crystal; symmetry; method; formation energy [eV/atom]
BaTa2S6; C2/m; r2SCAN+rVV10; -1.32
CaCo2In9; P6/mmm; DFT (r2SCAN); -0.10
La2NiSi2; C2/m; DFT (r2SCAN); -0.76
YbPdO3; Cmcm; DFT (r2SCAN); -1.91
Li10B14O25Br2; F23; DFT (r2SCAN); -2.53
Fr5HCl4; Immm; r2SCAN+rVV10; -1.81
MgPd2Ga5; Immm; DFT (r2SCAN); -0.34
Pt5GeSi; P4/mmm; DFT (r2SCAN); -0.46
HfAuAl; P-62m; DFT (r2SCAN); -0.63
RbLiU2Se4; Cmcm; r2SCAN+rVV10; -1.58
ScNi5Ge2; Immm; DFT (r2SCAN); -0.38
Pd2Zn6Al; C2/m; DFT (r2SCAN); -0.28
V6PdSb; Pm-3; DFT (r2SCAN); -0.16
LaCrSi; Pnma; DFT (r2SCAN); -0.49
CaPbMnSe3; Cmcm; r2SCAN+rVV10; -1.22
Th2CuC2; I4/mmm; DFT (r2SCAN); -0.38
TaPt12Al3; P4/mmm; DFT (r2SCAN); -0.75
CaAu3Sn; P4/nmm; DFT (r2SCAN); -0.46
V3P2; P4/m; DFT (r2SCAN); -0.93
Hf3Mn8In; P3m1; DFT (r2SCAN); -0.14
TlDySe2; R-3m; r2SCAN+rVV10; -1.61
Ba2In7Sn; P-4m2; DFT (r2SCAN); -0.49
CaRuIn4; Pmma; DFT (r2SCAN); -0.34
Zr6WIr5; Immm; DFT (r2SCAN); -0.74